Computed values

formula	symmetry	system	method	remark	result
Pb4SSe2Te	P2/m	neutral Pb-on-Te antisite defect (Pb_{Te}), 32-atom cell, from the pure elements	DFT (PBEsol)	doubtful	E_f 2.38 eV
CuInAl	Ima2	Al-site Zn (Zn_{Al}), 25% Zn	WC	-	density of states N(E) averaged over approximately EF ± 0.4 eV 0.329 states/eV per atom
In3GaP3As	Amm2	Ga-site Hg (Hg_{Ga}), 1 in 4	DFT-LDA	doubtful: it includes the strain energy of another functional's geometry	substitutional energy 1.43 eV
L12 Fe3Pt	-	Pt-site Zn (Zn_{Pt}), 1 in 8	r²SCAN+rVV10	-	density of states N(E) averaged over approximately EF ± 0.4 eV 0.828 states/eV per atom; spin polarization P close to the Fermi level -72.58 %; net spin magnetic moment per cell 72.83 μ_B; largest on-site spin moment 3.067 μ_B
CsK2CdF5	Immm	neutral Cd monovacancy (V_{Cd}), 36-atom cell, from the pure elements	r²SCAN+D3(BJ)-ATM	-	E_f 8.41 eV
Ba3Ge4(100) slab	Immm	10.6 Å film	PET-MAD-S 1.6 (machine-learned potential)	-	surface energy 0.48 J m-2
Ni4ZnAl(100) slab	C2/m	3.8 Å film	HSE06 hybrid DFT	-	work function Φ 4.15 eV
Ba6NiCu	P-31c	Ni-site Co (Co_{Ni}), 1 in 4	PET-OMat-S (machine-learned potential)	-	substitutional energy 0.91 eV
ordered Cd0.8Hg0.2S(010) slab	Imm2	10.3 Å film	DFT (PBEsol)	-	EA 4.68 eV
CdZn2STe2	P3m1	neutral Te-on-S antisite defect (Te_{S}), 24-atom cell, from the pure elements	DFT (PBEsol)	-	E_f 0.75 eV
Sc2NiAl4Ge2	I4/mmm	(001) surface, 9.3 Å film	DFT-LDA	-	density of states N(E) averaged over approximately EF ± 0.2 eV 0.592 states/eV per atom
In5S7	C2/m	neutral S monovacancy (V_{S}) (site 1 of 4), 36-atom cell	DFT (PBEsol)	-	density of states N(E) averaged over approximately EF ± 0.4 eV 0.176 states/eV per atom
Sn3Si3C4Ge2	Cm	-	r2SCAN meta-GGA	-	mean nearest-neighbour (NN) distance of tin for a coordination number of 4 2.348 Å
CdPd3O4	Pm-3n	neutral Pd monovacancy (V_{Pd}), 32-atom cell	DFT (PBEsol)	-	density of states N(E) averaged over approximately EF ± 0.4 eV 0.280 states/eV per atom
BaSrIn2Al2Te8	P422	-	r2SCAN meta-GGA	-	hole effective mass mh* harmonically averaged over directions 0.672 mₑ; mixing energy relative to BaInAlTe4 and SrInAlTe4 in the P4/nbm structure 0.868 meV atom⁻¹
Sc4AgIn2Ga	R-3m	-	DFT (PBEsol)	-	volume 20.3 A^3/atom
La2Sc2Ge2N(100) slab	I4/mmm	10.9 Å film	r2SCAN meta-GGA	-	nearest-neighbor distance averaged over all atoms 2.522 Å; distance between the top and bottom atomic planes of the slab 8.895 Å; minimum interatomic distance 2.176 Å
CaGa4O7	C2/c	O-site C (C_{O}) (site 2 of 4), 3.57% C	DFT-LDA	-	net spin magnetic moment per cell 2 μ_B; largest on-site spin moment 1.373 μ_B
ScAgTe2O8	Cmmm	(100) surface, 10.1 Å film	r2SCAN meta-GGA	-	surface energy 1.71 J m-2
CdHg4SeTe4(010) slab	Imm2	4.6 Å film	DFT-LDA	doubtful: it includes the strain energy of another functional's geometry	surface energy 0.24 J m-2
γ-titanium aluminide	-	Ti-site Si (Si_{Ti}), 1 in 16	HSE06 hybrid DFT	-	density of states N(E) averaged over approximately EF ± 0.4 eV 0.529 states/eV per atom
ScSH(11-20) slab	P-6m2	8.7 Å film	HSE03	doubtful: it includes the strain energy of another functional's geometry	surface energy 1.21 J m-2
ZrIrIn5	P4/mmm	neutral Zr monovacancy (V_{Zr}), 28-atom cell	r2SCAN meta-GGA	-	average displacement of first-nearest-neighbor atoms away from the defect site -0.032 Å; displacement d_max of the most displaced host atom 0.075 Å
Y6SbTe3S2	C2/m	neutral interstitial Y (Y_{i}), 36-atom cell, from the pure elements	DFT (PBEsol)	-	E_f 3.87 eV